| Formula | Symmetry | Theory | Remark | Speed of sound (shear waves, polycrystal) [km/s] | Debye temperature derived from elastic moduli [K] |
|---|---|---|---|---|---|
| cubic Mg₃Cd₅Si₄ | P4̄3m | PET-OMAD-S (machine-learned potential) | - | 2.292 | 276.4 |
| CuAgHgSiS4 | Pc | PET-OMat-S (machine-learned potential) | - | 2.035 | 245.8 |
| La2Os4Ga3CuC2 | I4mm | PBEsol | - | 3.119 | 412.3 |
| AlIn2B3P3Sb3 | P31m | HSE06 | - | 3.381 | 405.3 |
| triclinic Mg₂Zn₄S₅Se | P1 | MACE-MPA-0 (machine-learned potential) | - | 2.726 | 325.4 |
| Ca4Ru4BC3 | I4mm | PET-MAD-S 1.6 (machine-learned potential) | - | 2.969 | 365.8 |
| tetragonal BaSr₂CaSb₂O | I4mm | LDA | - | 2.239 | 240.2 |
| triclinic MgIn₂SeSTe₂ | P1 | PBEsol | - | 1.694 | 179.8 |
| monoclinic ScBi₃Se₆ | P2₁/m | r2SCAN | - | 1.221 | 134.4 |
| triclinic Y₄HfZr₂O₁₂ | P1̄ | SevenNet-l3i5+D3(BJ) (machine-learned potential) | - | 3.541 | 496.8 |
| monoclinic Sr₅CaO₆ | C2/m | LDA | - | 3.744 | 492.4 |
| orthorhombic Zr₈Se₃S | Imm2 | PET-OMAD-S (machine-learned potential) | - | 2.736 | 330.9 |
| orthorhombic Sc₄PAsBiSb | Imma | PET-OMat-S (machine-learned potential) | - | 2.563 | 299.4 |
| orthorhombic Ta₃Nb₃W₄Mo₄ | Cmmm | PET-MAD-S 1.6 (machine-learned potential) | - | 2.370 | 308.2 |
| Zr4Co3NiBi4 | P-43m | MACE-MPA-0 (machine-learned potential) | - | 2.592 | 316.9 |
| Ba4Mg4Al3Ga | I4mm | PET-OMAD-S (machine-learned potential) | - | 1.829 | 193.7 |
| Ti6Nb3FeCo2 | Cmmm | r2SCAN | doubtful | 2.779 | 373.3 |
| trigonal Na₃Li₃Zn₂NiO₆ | P31m | MACE-MPA-0 (machine-learned potential) | - | 3.284 | 485.5 |
| RhCo3Ni2 | P3m1 | r2SCAN | - | 3.163 | 469.0 |
| trigonal Ti₂Co₃Ga | P3̄m1 | PBEsol | - | 3.439 | 496.3 |
| monoclinic Mg₆S₅Se | C2/m | PBEsol | - | 4.199 | 529.0 |
| monoclinic RhPd₄Pt₄ | Cm | PET-OMat-S (machine-learned potential) | - | 1.847 | 250.1 |
| Cd3Zn2Te4Se | Cm | Stillinger-Weber (force field) | - | 1.981 | 211.5 |
| rhombohedral YTi₃O₆ | R3 | MACE-MPA-0 (machine-learned potential) | - | 3.159 | 471.2 |